With r2SCAN+rVV10, we obtain for an In atom (in C2H6In; bonded to 2 C, and to 3 Rh of the surface) of the adsorbed product of the step InMe3 → InMe2* + Me* on pristine rhodium (111) substrate (coverage 1.01 per nm²) (remark: the product may have lower forms) a shortest bond length In-C of 2.18 Å, a longest bond length In-C of 2.20 Å, a shortest bond length In-Rh (to the surface) of 2.76 Å, a longest bond length In-Rh (to the surface) of 2.79 Å and a height above the adsorbate-free surface's top heavy atom of 2.3 Å.
Calculations on an In atom (in C2H6In; bonded to 2 C, and to Si of the surface) of the adsorbed product of the step Si-H* + InMe3 → Si-InMe2* + CH4 on Si(100)-(2×1), with one H on each dimer atom (coverage 0.85 per nm²) with r2SCAN+rVV10 (remark: the product may have lower forms) yield a shortest bond length In-C of 2.16 Å, a longest bond length In-C of 2.17 Å, a bond length In-Si (to the surface) of 2.59 Å and a height above the adsorbate-free surface's top heavy atom of 2.4 Å.